First-principles data

1T-niobium diselenide (-1.2% strain applied along the [1-100] axis) was studied in rVV10, where its density of states N(E) averaged over approximately E_F ± 0.2 eV equals 0.625 states/eV per atom, its average band velocity magnitude at E_F equals 4.433 10⁵ m/s, its elastic strain energy equals 1.044 meV per atom and its uniaxial stress (+ tensile, − compressive) equals -1.335 GPa.
Within PBEsol, La2YScGa4 (space group P4/mmm) is found to have a density of states N(E) averaged over approximately E_F ± 0.2 eV of 0.563 states/eV per atom.
Ba2Pd4Sn3Bi (space group P-4m2) was studied in HSE06, where its density of states N(E) averaged over approximately E_F ± 0.2 eV equals 0.513 states/eV per atom.
La3B2C2As2 (space group C2/m) was studied in HSE12, where its density of states N(E) averaged over approximately E_F ± 0.2 eV equals 0.174 states/eV per atom.